First-principles data

When n-type conduction in rhombohedral potassium lithium aluminum hydride K2LiAlH6 [R-3m] is calculated with r2SCAN+SOC, the Seebeck coefficient (1e+18 cm⁻³ doping, 600 K) is -483 μV K⁻¹, the Seebeck coefficient (1e+19 cm⁻³ doping, 600 K) is -288 μV K⁻¹ and the Seebeck coefficient (1e+20 cm⁻³ doping, 600 K) is -117 μV K⁻¹.
We ran HSE06+SOC on electrons in CrN2 [P-6m2] and found that its Seebeck coefficient (1e+18 cm⁻³ doping, 900 K) is 21 μV K⁻¹, its Seebeck coefficient (1e+19 cm⁻³ doping, 900 K) is -253 μV K⁻¹, its Seebeck coefficient (1e+20 cm⁻³ doping, 900 K) is -274 μV K⁻¹ and its Seebeck coefficient (1e+21 cm⁻³ doping, 900 K) is -123 μV K⁻¹.
We ran r2SCAN+SOC on tetragonal silver beryllium tin selenide Ag2BeSnSe4 [I-42m] (remark: The undoped crystal's own electrons and holes change the coefficient by 10 μV/K or more up to 10¹⁸ per cm³ at 300 K, up to 10¹⁹ at 600 K and up to 10²⁰ at 900 K, and the second set's often at heavier doping and lower temperature too. Those values, of which some even have their sign reversed, hang on the gap, and on giving electrons and holes the same relaxation time. r2SCAN usually makes a gap too narrow. HSE06 gives these bands a gap of 0.64 eV) and found that its intrinsic σ/τ at 300 K is 0.068 ×10¹⁸ per Ω m s, its intrinsic σ/τ at 600 K is 0.77 ×10¹⁸ per Ω m s and its intrinsic σ/τ at 900 K is 2.3 ×10¹⁸ per Ω m s.
When Mn2Si(P2O7)2 [C2/c] is calculated with r2SCAN+U, the convex hull distance ΔE_hull is 0.0 meV atom⁻¹ and the D_calc is 3.07 g/cm³.
We ran r²SCAN on orthorhombic barium yttrium zinc oxide BaY2ZnO5 [Pnma] (T/K = 600) and found that its frequency below which phonons contribute 50% of κL in 100 nm grains is 62 1/cm and its frequency below which phonons contribute 90% of κL in 100 nm grains is 282 1/cm.
We ran r²SCAN on rhombohedral Sr2LaSbO6 [R-3] (T/K = 300) and found that its frequency below which phonons contribute 50% of κL in 100 nm grains is 96 1/cm and its frequency below which phonons contribute 90% of κL in 100 nm grains is 369 1/cm.
We ran r2SCAN+U on Ba2YCr3O7 [Pmmm] (at 600 K) and found that its third-order force as a percentage of the second-order force for classical thermal displacements is 22, its % of heat-carrying phonon scattering from 4ph processes is 10 and its Wigner coherence term as a percentage of total κL is 17.
We ran r²SCAN on Ti2InN MAX phase and found that its averaged Ti self-IFC is 210 N/m, its averaged In self-IFC is 116 N/m and its averaged N self-IFC is 231 N/m.
We ran r²SCAN on trigonal BaRhSbO6 [P312] and found that its rms vibrational amplitude of oxygen in the c direction at 298 K is 0.102 Å and its rms thermal displacement of O atoms normal to the c axis at 298 K is 0.097 Å.
When n-type conduction in hexagonal ScF3 (scandium(III) fluoride) [P6/mmm] is calculated with r2SCAN+SOC, the max. power factor/τ (T = 300 K) is 20 ×10¹⁰ W/(m K² s), the max. power factor/τ (T = 600 K) is 41 ×10¹⁰ W/(m K² s) and the max. power factor/τ (T = 900 K) is 54 ×10¹⁰ W/(m K² s).
We ran r²SCAN on hexagonal Sr-Co-Al compound SrCo2Al9 [P6/mmm] and found that its pressure shift rate of the highest-frequency vibrational mode is 7.9 cm-1/GPa, its −∂ln ν/∂ln V for the topmost phonon mode is 1.52, its minimum phonon Gruneisen parameter with a low-frequency cutoff of 50 cm-1 is 0.54 and its bulk modulus is 91 GPa.
We ran r²SCAN on NZP-type RbTi2(PO4)3 and found that its electronic part of the relative permittivity (εel) is 3.63, its ionic part of the relative permittivity is 11.1, its refr. index is 1.90, its Δn is 0.044, its normal-incidence reflectance below the band gap is 0.097 and its electronic polarizability αe is 26.4 Å³ per formula unit.
We ran HSE06+SOC on n-type conduction in triclinic As2Te3O11 [P-1] and found that its Seebeck coefficient (1e+18 cm⁻³ doping, 300 K) is -552 μV K⁻¹, its Seebeck coefficient (1e+19 cm⁻³ doping, 300 K) is -354 μV K⁻¹, its Seebeck coefficient (1e+20 cm⁻³ doping, 300 K) is -161 μV K⁻¹ and its Seebeck coefficient (1e+21 cm⁻³ doping, 300 K) is -35 μV K⁻¹.
When NaCd4P3 [R-3m] is calculated with HSE06+SOC, the relaxation-time-normalized electrical conductivity of the undoped crystal parallel to the a axis at 600 K is 0.0076 ×10¹⁸ per Ω m s, the relaxation-time-normalized electrical conductivity of the undoped crystal parallel to the a axis at 900 K is 0.12 ×10¹⁸ per Ω m s, the σcc/τ at zero doping and T = 600 K is 0.0023 ×10¹⁸ per Ω m s and the σcc/τ at zero doping and T = 900 K is 0.031 ×10¹⁸ per Ω m s.
When AgMnPdO4 [Imma] (at 600 K) is calculated with r2SCAN+U, the lattice heat conductivity is 2.5 W/mK, the lattice thermal conductivity without isotope scattering is 2.5 W/mK, the κph with boundary scattering for 100 nm grains is 2.2 W/mK, the lattice component of thermal diffusivity is 0.77 mm²/s, the volumetric heat capacity at constant volume is 3.20 MJ/(m³ K) and the anharmonic phonon line width in % of frequency (heat-capacity-weighted average) is 4.3.
We ran r2SCAN+U on monoclinic CaNi3(P2O7)2 [P21/c] (remark: without LO-TO splitting) and found that its top zone-centre optical mode is 1219 1/cm.
When rhombohedral Ca3Sc2(SeO3)6 [R-3c] is calculated with r²SCAN, the F_vib(50 K) is 66 meV atom⁻¹, the F_vib(100 K) is 64 meV atom⁻¹, the F_vib(200 K) is 53 meV atom⁻¹, the F_vib(298 K) is 35 meV atom⁻¹, the F_vib(600 K) is -57 meV atom⁻¹ and the F_vib(1000 K) is -234 meV atom⁻¹.
When orthorhombic Cu2ZnSnTe2Se2 [Fmm2] is calculated with HSE06+SOC, the intrinsic carrier concentration ni at T = 300 K is 7.9e+16 cm^-3, the intrinsic carrier concentration ni at T = 600 K is 1.9e+18 cm^-3 and the intrinsic carrier concentration ni at T = 900 K is 7.8e+18 cm^-3.
We ran r²SCAN on tetragonal Ti-W-Ir compound Ti4WIr3 [I4/mmm] and found that its root-mean-square Fermi velocity is 0.41 ×10⁶ m/s, its Allen–Dynes logarithmically averaged phonon energy is 14 meV, its root-mean-square phonon energy ħω_2 weighted by electron–phonon coupling is 19 meV, its λ⟨ω²⟩ is 170 meV², its λ-weighted median phonon energy is 13 meV and its ħω_max is 44 meV.
When Cu2ZnIn2S5 [Cm] (at 300 K) is calculated with r²SCAN, the frequency below which phonons contribute 50% of κL in 100 nm grains is 48 1/cm and the frequency below which phonons contribute 90% of κL in 100 nm grains is 101 1/cm.
We ran r²SCAN on tetragonal platinous sulfide and found that its wavenumber of the most intense infrared band is 109 1/cm, its highest infrared intensity among the vibrational modes is 20.6 km/mol, its sum of IR intensities is 48.6 km/mol and its frequency of the highest polar LO mode is 406 1/cm.
When p-type carriers in fergusonite lanthanum orthoniobate [C2/c] is calculated with HSE06+SOC, the Seebeck coefficient (1e+18 cm⁻³ doping, 600 K) is 769 μV K⁻¹, the Seebeck coefficient (1e+19 cm⁻³ doping, 600 K) is 570 μV K⁻¹, the Seebeck coefficient (1e+20 cm⁻³ doping, 600 K) is 373 μV K⁻¹ and the Seebeck coefficient (1e+21 cm⁻³ doping, 600 K) is 184 μV K⁻¹.
When tetragonal yttrium chromium oxide Y2CrO6 [I-42m] is calculated with r²SCAN, the static dielectric constant ε0 is 12.5.
We ran r²SCAN on trigonal ZnPtTeO6 [P-31c] and found that its frequency of the highest polar LO mode is 688 1/cm.